DFT results

K3Cd2OsO6 [No. 12] / r²SCAN / absolute value of the spin moment μS at the Os site (SOC included): 1.35 μ_B